Calculations on vacancy-mediated antimony diffusion in cubic RuTi (Pm-3m) (occupying the Ru lattice site, associated with a missing Ru atom) with PBEsol on r²SCAN geometries (remark: not checked against measurements; a structure wasn't relaxed in its final electronic state) yield a solute-vacancy binding energy (positive if they attract) of 0.27 eV.
With r2SCAN, we obtain for vacancy-mediated zinc diffusion in trigonal Nb2N (P-31m) (occupying the Nb lattice site, associated with a missing Nb atom) (remark: not checked against measurements) a solute-vacancy binding energy (positive if they attract) of 0.14 eV.
Calculations on vacancy-mediated beryllium diffusion in hexagonal TaN (P-6m2) (occupying the N lattice site, associated with a missing N atom) with RPBE on r²SCAN geometries (remark: not checked against measurements; may not be converged with the cell's size) yield a solute-vacancy binding energy (positive if they attract) of 0.74 eV.
Calculations on vacancy-mediated iridium diffusion in cubic HfC (Fm-3m) (occupying the C lattice site, associated with a missing C atom) with RPBE on r²SCAN geometries (remark: not checked against measurements) yield a solute-vacancy binding energy (positive if they attract) of 0.36 eV.
Calculations on vacancy-mediated nickel diffusion in tetragonal Ru2Al3 (I4/mmm) (occupying the Al lattice site, associated with a missing Al atom) with RPBE on r²SCAN geometries (remark: not checked against measurements) yield a solute-vacancy binding energy (positive if they attract) of 0.08 eV.